Simulation summary

Crystal  Symmetry  System  Method  Remark  ²⁹Si HFC Axx (principal value of smallest magnitude) [MHz]  Intermediate-magnitude principal value of the ²⁹Si hyperfine tensor [MHz]  Largest-magnitude principal value of the ²⁹Si hyperfine tensor [MHz]
diamond cubic Si  Fd-3m  vacancy of Si next to a vacancy of Si, charge +1, spin 1/2, about C2h symmetry, nucleus: Si with 4 Si at 2.35 to 2.37 Å, 3.8 Å from the atom with the most spin, mean of 2 alike  hybrid DFT (HSE06)  the ground state is unsure; not the lowest state that a search found; the isotropic part lacks core polarization  -17.2  -17.8  -25.2